Computed values

Task: estimate the r²SCAN with the gap of HSE06, with independent particles result for AuO (Pbcn).
Answer: film's extinction coefficient k at 193 nm 1.37 and film's refractive index n at 193 nm 1.96

Q: What does r²SCAN, with independent particles give for CaDy₃Ni₆O₂P₆ (Pmma)?
A: The film's extinction coefficient k at 193 nm is 1.26 and the film's refractive index n at 193 nm is 2.16.

Task: estimate the r²SCAN, with independent particles result for ThPt15In2Sn2 (R-3m).
Answer: film's extinction coefficient k at 193 nm 2.15, film's refractive index n at 193 nm 2.01 and thickness for an optical density of 3 at 193 nm 49 nm

Task: estimate the r²SCAN with the gap of HSE06, with independent particles result for MnSnN2 (Pna21).
Answer: film's extinction coefficient k at 193 nm 1.09 and film's refractive index n at 193 nm 2.49

Task: estimate the r²SCAN+rVV10, with independent particles result for S₆Sn₅ (C2/m).
Answer: film's extinction coefficient k at 193 nm 2.00, film's refractive index n at 193 nm 1.21 and thickness for an optical density of 3 at 193 nm 55 nm

Task: estimate the r²SCAN, with independent particles result for Cu₂Mg₆Zn (Immm).
Answer: film's extinction coefficient k at 193 nm 1.49 and film's refractive index n at 193 nm 0.31

Q: What does r²SCAN, with independent particles give for Mo3O4 (P63/m)?
A: The film's extinction coefficient k at 193 nm is 0.65 and the film's refractive index n at 193 nm is 2.31.

Task: estimate the r²SCAN with the gap of HSE06, with independent particles result for Al₃Ga₄I₁₆Tl (P1).
Answer: film's extinction coefficient k at 193 nm 1.18 and film's refractive index n at 193 nm 2.00

Task: estimate the r²SCAN+rVV10 with the gap of HSE06, with independent particles result for Br₂HgIn₂Se₃ (C2).
Answer: film's extinction coefficient k at 193 nm 1.38 and film's refractive index n at 193 nm 2.29

Q: What does r²SCAN with the gap of HSE06, with independent particles give for Se₂Si (I-4)?
A: The film's extinction coefficient k at 193 nm is 1.21 and the film's refractive index n at 193 nm is 2.20.

Task: estimate the r²SCAN with the gap of HSE06, with independent particles result for AcO₃Rh (Pnma).
Answer: film's extinction coefficient k at 193 nm 1.02 and film's refractive index n at 193 nm 2.28

Q: What does r²SCAN, with independent particles give for PbCu3Ti2O7 (P63/mcm)?
A: The film's extinction coefficient k at 193 nm is 1.37, the film's refractive index n at 193 nm is 2.17 and the thickness for an optical density of 3 at 193 nm is 77 nm.

Task: estimate the r²SCAN, with independent particles result for B₄Ti₂W (Imm2).
Answer: film's extinction coefficient k at 193 nm 2.04, film's refractive index n at 193 nm 2.06 and thickness for an optical density of 3 at 193 nm 52 nm

Q: What does r²SCAN+U with the gap of HSE06, with independent particles give for CuO₃Ti (Imm2)?
A: The film's extinction coefficient k at 193 nm is 1.46 and the film's refractive index n at 193 nm is 1.92.

Q: What does r²SCAN+rVV10, with independent particles give for BiMgRh (Pnma)?
A: The film's extinction coefficient k at 193 nm is 2.14, the film's refractive index n at 193 nm is 1.59 and the thickness for an optical density of 3 at 193 nm is 50 nm.

Task: estimate the r²SCAN, with independent particles result for Lu3HfPt4Sn4 (P-43m).
Answer: film's extinction coefficient k at 193 nm 2.15, film's refractive index n at 193 nm 1.84 and thickness for an optical density of 3 at 193 nm 50 nm

Task: estimate the r²SCAN with the gap of HSE06, with independent particles result for Ga₂Pd₆S₉ (F222).
Answer: film's extinction coefficient k at 193 nm 1.48 and film's refractive index n at 193 nm 1.97

Task: estimate the r²SCAN, with independent particles result for B₄BaOs₄ (P4₂/n).
Answer: film's extinction coefficient k at 193 nm 1.91, film's refractive index n at 193 nm 1.78 and thickness for an optical density of 3 at 193 nm 56 nm

Q: What does r²SCAN with the gap of HSE06, with independent particles give for AlCl₂Te₂Y (P2/c)?
A: The film's extinction coefficient k at 193 nm is 1.76 and the film's refractive index n at 193 nm is 2.34.

Q: What does r²SCAN with the gap of HSE06, with independent particles give for BrCl₁₁O₆Pd₁₂ (P2₁)?
A: The film's extinction coefficient k at 193 nm is 1.15 and the film's refractive index n at 193 nm is 2.15.

Task: estimate the r²SCAN, with independent particles result for Hf₃ReRh₂ (P4/mmm).
Answer: film's extinction coefficient k at 193 nm 2.68, film's refractive index n at 193 nm 1.91 and thickness for an optical density of 3 at 193 nm 39 nm

Q: What does r²SCAN+rVV10 with the gap of HSE06, with independent particles give for AsO₄SbZn (Pbam)?
A: The film's extinction coefficient k at 193 nm is 0.97 and the film's refractive index n at 193 nm is 2.16.

Q: What does r²SCAN with the gap of HSE06, with independent particles give for Ba₃Ge₂N₆Sr₂ (C2/c)?
A: The film's extinction coefficient k at 193 nm is 1.19 and the film's refractive index n at 193 nm is 2.22.

Q: What does r²SCAN+rVV10, with independent particles give for AgB₃Os₂ (P-3m1)?
A: The film's extinction coefficient k at 193 nm is 1.97, the film's refractive index n at 193 nm is 2.02 and the thickness for an optical density of 3 at 193 nm is 54 nm.

Task: estimate the r²SCAN with the gap of HSE06, with independent particles result for AgNbO3 (R3c).
Answer: film's extinction coefficient k at 193 nm 1.14 and film's refractive index n at 193 nm 2.36

Task: estimate the r²SCAN with the gap of HSE06, with independent particles result for HfGeBr3Cl3 (R3).
Answer: film's extinction coefficient k at 193 nm 1.22 and film's refractive index n at 193 nm 1.76

Task: estimate the r²SCAN, with independent particles result for DyHg (Pm-3m).
Answer: film's extinction coefficient k at 193 nm 2.08, film's refractive index n at 193 nm 1.11 and thickness for an optical density of 3 at 193 nm 54 nm

Task: estimate the r²SCAN, with independent particles result for δ-Al₃FeSi₂ (Pbcn).
Answer: film's extinction coefficient k at 193 nm 3.01, film's refractive index n at 193 nm 0.94 and thickness for an optical density of 3 at 193 nm 37 nm

Q: What does r²SCAN, with independent particles give for Hf2B2As (R-3m)?
A: The film's extinction coefficient k at 193 nm is 2.27 and the film's refractive index n at 193 nm is 2.20.

Task: estimate the r²SCAN with the gap of HSE06, with independent particles result for Ba3GaN3 (P63/m).
Answer: film's extinction coefficient k at 193 nm 1.17 and film's refractive index n at 193 nm 2.02

Task: estimate the r²SCAN with the gap of HSE06, with independent particles result for Dy₆O₁₂Sb (R-3).
Answer: film's extinction coefficient k at 193 nm 0.18 and film's refractive index n at 193 nm 2.28

Task: estimate the r²SCAN, with independent particles result for BiHf₂ (I4/mmm).
Answer: film's extinction coefficient k at 193 nm 2.59, film's refractive index n at 193 nm 1.75 and thickness for an optical density of 3 at 193 nm 41 nm